Computed values

Calculations on an O atom (bonded to 2 Ga and 1 Zn; 3.16 Å from the defect) at interstitial H (charge -1; as a hydroxyl; nearest metals Zn at 2.4 Å, Zn at 2.6 Å, In at 2.8 Å, In at 2.8 Å and In at 2.9 Å) in amorphous InGaZnO₄ with HSE06 on r²SCAN geometries (remark: such values missed their lab check; a learned potential made the glass; it may ionize in a larger cell; metals trap two of the electrons, and in HSE06 such forms are almost never as stable as charge +1; the sign means little, as η is near 1) yield a ¹⁷O QCC (C_Q) of 5.50 MHz.